Calculated properties

[HSE12s+SOC] GaIn7Se8 (#8), isolated sheet, 1 ML (remark: doubtful): VBM depth below vacuum = 6.4 eV
[HSE06] MgCdTe2 (Cm), (010) surface, 4.6 Å film: surface energy σ = 0.2 J/m2
[PBEsol] Ni12AlAs3 (P4/mmm), Co substituting for Ni (site 3 of 5), 4.17% Co: a = 3.523 Å, length of lattice vector c = 14.18 Å, average of the 12 shortest interatomic distances from the doping site = 2.498 Å, change in cell volume per atom = -0.191 %
[r2SCAN] GaAl6As7 (I-4m2), neutral Al-on-As antisite (site 1 of 4), 28-atom cell: average outward breathing displacement of the defect's nearest neighbours = 0.087 Å, maximum host-atom displacement Δr_max = 0.126 Å
[r2SCAN] Al3GaP2As2 (#38), neutral As vacancy (V_As), 32-atom supercell: net μ_spin per cell = 0.998 Bohr magnetons, largest on-site spin moment = 0.070 Bohr magnetons
[PBEsol] ilmenite-type calcium stannate, Ba on the Ca site (Ba_Ca), 1/6 substitution (remark: doubtful: two programs disagree under PBEsol): energy of substitution = 0.8 eV
[HSE06] rhombohedral CuScO2, Fe on the Cu site (Fe_Cu), 1/7 substitution (remark: doubtful: it includes the strain energy of another functional's geometry): energy of substitution = 0.1 eV
[PBEsol] WNb2HfN4 (#187): lowest zone-center optical phonon frequency (negative if imaginary) = 78.14 cm⁻¹
[r2SCAN] Nb3V3IrAu (R3): density of electronic states g(E) within roughly 0.4 eV on either side of the Fermi level = 1.004 states/eV per atom, shear modulus (VRH average) = 92.65 GPa, Hill Young's modulus E_H = 243.4 GPa, energy relative to the composition-weighted average of V6IrAu and Nb6IrAu in their Pm-3 forms = 42.41 meV/atom, VRH Poisson's ratio = 0.314, longitudinal sound velocity v_l (polycrystalline) = 5.596 km s⁻¹
[AM05] NiZr6Si5 (#2), two widely spaced dopants: density of electronic states g(E) within roughly 0.4 eV on either side of the Fermi level = 0.575 states/eV per atom
[PBEsol+DMFT] Sn2CoZr6 (#189), neutral Zr vacancy (V_Zr) (14-fold site), 27-atom supercell: maximum PM-phase persistent d-shell moment = 0.112 Bohr magnetons, largest instantaneous d-shell moment m_inst = 1.474 Bohr magnetons
[LDA] Ta3MoS6Se2 (Imm2), neutral Ta vacancy (next to 4 S and 2 Se), 24-atom cell: density of electronic states g(E) within roughly 0.4 eV on either side of the Fermi level = 0.624 states/eV per atom